Computed values

With r2SCAN+U, we obtain for chromic fluoride [P4/mbm, no. 127] an average chromium spin moment with its induced spin polarisation included of 3 μ_B. With r2SCAN+U+rVV10, we obtain for CsCo₂ScCl₈ [C2/m, no. 12] an average cobalt spin moment with its induced spin polarisation included of 3 μ_B. Calculations on NbV₂Au₂ [I4/mmm, no. 139] with r²SCAN (remark: With all its spins parallel, the crystal lies 141 meV per spin above this order in r2SCAN, which is far less than in the model. So its spins don't follow the model, and none of these values can be relied on) yield an average vanadium spin moment with its induced spin polarisation included of 1.71 μ_B. Calculations on C₁₄H₁₄MnN₄O₄ [Iba2, no. 45] with r2SCAN+rVV10 yield an average manganese spin moment with its induced spin polarisation included of 5 μ_B.